formula	symmetry	functional	result
C7H3NO6U	P21/c, #14	r2SCAN+rVV10	mean Bader basin volume (U) 14.7 Å³; mean Bader basin volume (C) 8.6 Å³; mean Bader basin volume (O) 16.7 Å³; mean Bader basin volume (N) 13.5 Å³; mean Bader basin volume (H) 6.2 Å³
Ti6TaMo2	C2/m, #12	r2SCAN	mean Bader basin volume (Ti) 13.9 Å³; mean Bader basin volume (Ta) 20.6 Å³; mean Bader basin volume (Mo) 23.5 Å³
Cr(BF4)2	C2/c, #15	r2SCAN+U	mean Bader basin volume (Cr) 11.3 Å³; mean Bader basin volume (B) 1.0 Å³; mean Bader basin volume (F) 14.3 Å³
CaBeO2	P3121, #152	r2SCAN	mean Bader basin volume (Ca) 11.4 Å³; mean Bader basin volume (Be) 1.4 Å³; mean Bader basin volume (O) 14.6 Å³
Sc3NiZn	Cmcm, #63	r2SCAN	mean Bader basin volume (Sc) 14.2 Å³; mean Bader basin volume (Ni) 24.9 Å³; mean Bader basin volume (Zn) 24.1 Å³
Hf3Pd2CuZn3	P-62m, #189	r2SCAN	mean Bader basin volume (Hf) 14.2 Å³; mean Bader basin volume (Pd) 21.7 Å³; mean Bader basin volume (Cu) 15.6 Å³; mean Bader basin volume (Zn) 15.6 Å³
AgCu2SiS4	I-42m, #121	r2SCAN	mean Bader basin volume (Ag) 20.2 Å³; mean Bader basin volume (Cu) 13.3 Å³; mean Bader basin volume (Si) 6.0 Å³; mean Bader basin volume (S) 24.1 Å³
CoNi5Ir6	Immm	r2SCAN	mean Bader basin volume (Co) 9.3 Å³; mean Bader basin volume (Ni) 9.5 Å³; mean Bader basin volume (Ir) 15.5 Å³
Tm3Ni6Al2	Im-3m	r2SCAN	mean Bader basin volume (Tm) 17.0 Å³; mean Bader basin volume (Ni) 16.2 Å³; mean Bader basin volume (Al) 10.5 Å³
Hf5Rh4Zn	P4/mmm, #123	r2SCAN	mean Bader basin volume (Hf) 13.9 Å³; mean Bader basin volume (Rh) 21.3 Å³; mean Bader basin volume (Zn) 18.4 Å³
Cs2AgGaF6	Fm-3m, #225	r2SCAN	mean Bader basin volume (Cs) 30.9 Å³; mean Bader basin volume (Ag) 19.1 Å³; mean Bader basin volume (Ga) 6.5 Å³; mean Bader basin volume (F) 13.8 Å³
Ba3CeNp2O9	P-3m1	r2SCAN+U	mean Bader basin volume (Ba) 25.6 Å³; mean Bader basin volume (Ce) 15.1 Å³; mean Bader basin volume (Np) 15.8 Å³; mean Bader basin volume (O) 15.5 Å³